DFT results

formula	symmetry	system	theory	result
TaSn2	No. 180	(0001) slab, 7.4-Å-thick slab	PBEsol	specific surface energy 1.5 J/m^2
ZrMoGe	No. 62	(010) slab, 7.1-Å-thick slab	r2SCAN+SOC	DOS within ~0.2 eV of EF 0.557 states/eV per atom